1. Ir(111) surface with a 1/4 ML (2×2) oxygen overlayer in fcc hollow sites, surface O atom (bonded to 3 Ir, and to W of the adsorbate; 0.1 Å above the adsorbate-free surface's top heavy atom) beside reacted W(CO)6 (split into C4O4W (on Ir and O) and 2 × CO (on Ir)), areal coverage of 0.98 per square nanometer: r2SCAN+rVV10 (remark: other products may be lower) shortest bond length O-Ir 2.08 Å, longest bond length O-Ir 2.23 Å, bond length O-W (to the adsorbate) 2.26 Å